Calculated properties

r²SCAN+U predicts that KIn2PuI6 (R3) has an electrons per atom (filled shells, K 3p) of 6.0, a band centre from the valence band top (filled shells, K 3p) of -13.76 eV, an electrons per atom (filled shells, In 5s) of 2.0, a band centre from the valence band top (filled shells, In 5s) of -2.77 eV, an electrons per atom (filled shells, In 5p) of 0.9 and an electrons per atom (filled shells, Pu 6d) of 2.0.

r2SCAN predicts that Ti₅Ta₂Co₂Zn (No. 127) has an electrons per atom (filled shells, Zn 3d) of 9.9 and a band centre from the Fermi level (filled shells, Zn 3d) of -7.47 eV.

r²SCAN+rVV10 predicts that C₁₃H₁₀ClNO (No. 2) has an electrons per atom (filled shells, N 2p) of 3.8, a band centre from the valence band top (filled shells, N 2p) of -5.95 eV, an electrons per atom (filled shells, Cl 3p) of 5.1 and a band centre from the valence band top (filled shells, Cl 3p) of -3.33 eV.

r2SCAN predicts that HfZrNi₄Al₂ (No. 187) has an electrons per atom (filled shells, Hf 5d) of 3.1, a band centre from the Fermi level (filled shells, Hf 5d) of -2.54 eV, an electrons per atom (filled shells, Zr 4d) of 3.1, a band centre from the Fermi level (filled shells, Zr 4d) of -2.34 eV, an electrons per atom (filled shells, Ni 3d) of 8.8 and a band centre from the Fermi level (filled shells, Ni 3d) of -2.11 eV.

r2SCAN gives Pt7CuBi2Sb2 (I4/mmm) an electrons per atom (filled shells, Pt 5d) of 9.1, a band centre from the Fermi level (filled shells, Pt 5d) of -3.32 eV, an electrons per atom (filled shells, Cu 3d) of 9.7, a band centre from the Fermi level (filled shells, Cu 3d) of -2.21 eV, an electrons per atom (filled shells, Bi 6s) of 1.9 and a band centre from the Fermi level (filled shells, Bi 6s) of -11.09 eV.

r2SCAN predicts that Y₃AgSn₃ (No. 12) has an electrons per atom (filled shells, Y 4d) of 2.1, a band centre from the Fermi level (filled shells, Y 4d) of -2.02 eV, an electrons per atom (filled shells, Ag 4d) of 9.7, a band centre from the Fermi level (filled shells, Ag 4d) of -5.59 eV, an electrons per atom (filled shells, Sn 5s) of 1.4 and a band centre from the Fermi level (filled shells, Sn 5s) of -7.85 eV.

r²SCAN+rVV10 predicts that C₁₀H₁₂AgF₄N₂NbO₃ (No. 67) has an electrons per atom (filled shells, F 2p) of 5.5 and a band centre from the valence band top (filled shells, F 2p) of -4.92 eV.

r2SCAN gives NaTlRuF₆ (No. 149) an electrons per atom (filled shells, F 2p) of 5.6 and a band centre from the valence band top (filled shells, F 2p) of -4.86 eV.

r²SCAN+rVV10 predicts that KHg₅Cl₁₁ (No. 12) has an electrons per atom (filled shells, K 3p) of 6.0, a band centre from the valence band top (filled shells, K 3p) of -11.70 eV, an electrons per atom (filled shells, Hg 5d) of 9.9, a band centre from the valence band top (filled shells, Hg 5d) of -5.30 eV, an electrons per atom (filled shells, Cl 3p) of 5.6 and a band centre from the valence band top (filled shells, Cl 3p) of -1.58 eV.

r2SCAN gives La2Zn12Al5 (R-3m) an electrons per atom (filled shells, La 5d) of 3.1, a band centre from the Fermi level (filled shells, La 5d) of -2.52 eV, an electrons per atom (filled shells, La 4f) of 0.2, a band centre from the Fermi level (filled shells, La 4f) of -1.38 eV, an electrons per atom (filled shells, Zn 3d) of 9.9 and a band centre from the Fermi level (filled shells, Zn 3d) of -8.00 eV.

r2SCAN predicts that Li2Bi(CO3)(PO4) (P21) has an electrons per atom (filled shells, P 3p) of 1.1, a band centre from the valence band top (filled shells, P 3p) of -5.20 eV, an electrons per atom (filled shells, O 2p) of 5.0 and a band centre from the valence band top (filled shells, O 2p) of -2.98 eV.

r²SCAN+rVV10 predicts that NH₄CsI₂ (No. 141) has an electrons per atom (filled shells, Cs 5p) of 6.0, a band centre from the valence band top (filled shells, Cs 5p) of -6.74 eV, an electrons per atom (filled shells, N 2p) of 4.2, a band centre from the valence band top (filled shells, N 2p) of -8.48 eV, an electrons per atom (filled shells, H 1s) of 0.5 and a band centre from the valence band top (filled shells, H 1s) of -8.48 eV.

r²SCAN+U predicts that RbAg₄Cu₃F₁₂ (No. 204) has an electrons per atom (filled shells, F 2p) of 5.7 and a band centre from the Fermi level (filled shells, F 2p) of -4.29 eV.

r2SCAN predicts that ZrGa₃Al₂ (No. 65) has an electrons per atom (filled shells, Al 3p) of 1.9 and a band centre from the Fermi level (filled shells, Al 3p) of -4.71 eV.

r²SCAN+rVV10 predicts that CuP₁₅ (No. 2) has an electrons per atom (filled shells, Cu 3d) of 9.7, a band centre from the valence band top (filled shells, Cu 3d) of -2.53 eV, an electrons per atom (filled shells, P 3p) of 3.3 and a band centre from the valence band top (filled shells, P 3p) of -4.18 eV.

r2SCAN gives V3Mn3Si2 (R32) an electrons per atom (filled shells, V 3d) of 4.0, a band centre from the Fermi level (filled shells, V 3d) of -2.29 eV, an electrons per atom (filled shells, Mn 3d) of 6.0, a band centre from the Fermi level (filled shells, Mn 3d) of -2.44 eV, an electrons per atom (filled shells, Si 3p) of 3.2 and a band centre from the Fermi level (filled shells, Si 3p) of -4.28 eV.

r²SCAN+rVV10 gives Ag₅In₂Cl₁₂ (No. 12) an electrons per atom (filled shells, Ag 4d) of 9.8, a band centre from the Fermi level (filled shells, Ag 4d) of -2.64 eV, an electrons per atom (filled shells, In 5s) of 0.8, a band centre from the Fermi level (filled shells, In 5s) of -7.78 eV, an electrons per atom (filled shells, In 5p) of 1.4 and an electrons per atom (filled shells, Cl 3p) of 5.5.

r²SCAN+rVV10 gives C₁₁H₁₁F₃O₄ (No. 5) an electrons per atom (filled shells, F 2p) of 5.2 and a band centre from the valence band top (filled shells, F 2p) of -5.87 eV.

r²SCAN+rVV10 predicts that AgGe₄Te₅ (No. 139) has an electrons per atom (filled shells, Ag 4d) of 9.8, a band centre from the Fermi level (filled shells, Ag 4d) of -4.34 eV, an electrons per atom (filled shells, Ge 4s) of 1.8, a band centre from the Fermi level (filled shells, Ge 4s) of -7.54 eV, an electrons per atom (filled shells, Ge 4p) of 2.2 and an electrons per atom (filled shells, Te 5s) of 1.8.

r2SCAN predicts that strontium orthoborate (Sr₃(BO₃)₂) (No. 12) has an electrons per atom (filled shells, B 2p) of 1.1, a band centre from the valence band top (filled shells, B 2p) of -4.17 eV, an electrons per atom (filled shells, O 2p) of 5.1 and a band centre from the valence band top (filled shells, O 2p) of -2.47 eV.

r²SCAN+rVV10 gives TaNb₂WTe₈ (No. 44) an electrons per atom (filled shells, Ta 5d) of 4.1, a band centre from the Fermi level (filled shells, Ta 5d) of -2.41 eV, an electrons per atom (filled shells, Nb 4d) of 4.3, a band centre from the Fermi level (filled shells, Nb 4d) of -2.34 eV, an electrons per atom (filled shells, W 5d) of 5.1 and a band centre from the Fermi level (filled shells, W 5d) of -2.45 eV.

r²SCAN+rVV10 predicts that Cs3TaSe4 (Pnma) has an electrons per atom (filled shells, Cs 5p) of 6.0, a band centre from the valence band top (filled shells, Cs 5p) of -7.68 eV, an electrons per atom (filled shells, Ta 5d) of 3.7, an electrons per atom (filled shells, Se 4p) of 4.8 and a band centre from the valence band top (filled shells, Se 4p) of -1.23 eV.

r2SCAN predicts that TaNb₂Ge₆ (No. 21) has an electrons per atom (filled shells, Ta 5d) of 4.2, a band centre from the Fermi level (filled shells, Ta 5d) of -2.80 eV, an electrons per atom (filled shells, Nb 4d) of 4.5, a band centre from the Fermi level (filled shells, Nb 4d) of -2.70 eV, an electrons per atom (filled shells, Ge 4s) of 1.3 and a band centre from the Fermi level (filled shells, Ge 4s) of -8.93 eV.

r2SCAN gives Y₃Zn₂In₂ (No. 12) an electrons per atom (filled shells, In 5p) of 2.7 and a band centre from the Fermi level (filled shells, In 5p) of -1.74 eV.